Simulation summary

r2SCAN run on Ta3W2 in I4/mmm, at the lattice parameters of Ta3Nb2 finished: phonon-limited basal-plane resistivity at 300 K = 12.21 μΩ·cm, phonon-induced electrical resistivity in the c direction at 300 K = 19.94 μΩ·cm, electron-phonon mass enhancement parameter λ = 0.629, mean free path le of conduction electrons at 300 K = 5.950 nm; vs experimental value: unstrained Ta0.6W0.4 (alloy, Im-3m): resistivity = 31 μΩ cm (polycrystal, powder metallurgy, read from smoothed curve)
PBEsol run on HfTa5N6 in P-6m2, at the lattice parameters of HfZr5N6 finished: phonon-limited basal-plane resistivity at 300 K = 53.53 μΩ·cm, phonon-induced electrical resistivity in the c direction at 300 K = 79.85 μΩ·cm, electron-phonon mass enhancement parameter λ = 0.561, mean free path le of conduction electrons at 300 K = 3.981 nm
r2SCAN run on CuO in P42/mmc finished: phonon-limited basal-plane resistivity at 300 K = 48.02 μΩ·cm, phonon-induced electrical resistivity in the c direction at 300 K = 24.02 μΩ·cm, electron-phonon mass enhancement parameter λ = 0.466, mean free path le of conduction electrons at 300 K = 3.494 nm
PBEsol run on Y2HfAs3 in P-3m1, at the lattice parameters of Y2HfP3 finished: phonon-limited basal-plane resistivity at 300 K = 17.25 μΩ·cm, phonon-induced electrical resistivity in the c direction at 300 K = 26.09 μΩ·cm, electron-phonon mass enhancement parameter λ = 0.242, mean free path le of conduction electrons at 300 K = 11.16 nm
PBEsol run on CaCo2Ge2 in I4/mmm finished: phonon-limited basal-plane resistivity at 300 K = 17.68 μΩ·cm, phonon-induced electrical resistivity in the c direction at 300 K = 9.640 μΩ·cm, electron-phonon mass enhancement parameter λ = 0.171, mean free path le of conduction electrons at 300 K = 12.65 nm
r2SCAN run on Ni5InTe in P4/mmm finished: phonon-limited basal-plane resistivity at 300 K = 24.18 μΩ·cm, phonon-induced electrical resistivity in the c direction at 300 K = 17.05 μΩ·cm, electron-phonon mass enhancement parameter λ = 0.221, mean free path le of conduction electrons at 300 K = 7.403 nm
r2SCAN run on LaAu2ZnGa2 in P-3m1 finished: phonon-limited basal-plane resistivity at 300 K = 30.73 μΩ·cm, phonon-induced electrical resistivity in the c direction at 300 K = 70.67 μΩ·cm, electron-phonon mass enhancement parameter λ = 0.906, mean free path le of conduction electrons at 300 K = 3.946 nm
PBEsol run on AgNi2Si in I4/mcm finished: phonon-limited basal-plane resistivity at 300 K = 22.85 μΩ·cm, phonon-induced electrical resistivity in the c direction at 300 K = 9.963 μΩ·cm, electron-phonon mass enhancement parameter λ = 0.256, mean free path le of conduction electrons at 300 K = 7.888 nm
r2SCAN run on YRhInGa4 in P4/mmm finished: phonon-limited basal-plane resistivity at 300 K = 13.12 μΩ·cm, phonon-induced electrical resistivity in the c direction at 300 K = 20.38 μΩ·cm, electron-phonon mass enhancement parameter λ = 0.301, mean free path le of conduction electrons at 300 K = 12.15 nm
PBEsol run on Nb2BSb in P63/mmc, at the lattice parameters of Nb2BAs finished: phonon-limited basal-plane resistivity at 300 K = 42.01 μΩ·cm, phonon-induced electrical resistivity in the c direction at 300 K = 11.61 μΩ·cm, electron-phonon mass enhancement parameter λ = 0.334, mean free path le of conduction electrons at 300 K = 9.164 nm
r2SCAN run on Pt3Ag2 in P-3m1 finished: phonon-limited basal-plane resistivity at 300 K = 7.308 μΩ·cm, phonon-induced electrical resistivity in the c direction at 300 K = 17.78 μΩ·cm, electron-phonon mass enhancement parameter λ = 0.329, mean free path le of conduction electrons at 300 K = 10.14 nm
r2SCAN run on Sc3AuGa3Si2 in P-62m finished: phonon-limited basal-plane resistivity at 300 K = 66.20 μΩ·cm, phonon-induced electrical resistivity in the c direction at 300 K = 137.1 μΩ·cm, electron-phonon mass enhancement parameter λ = 1.060, mean free path le of conduction electrons at 300 K = 2.343 nm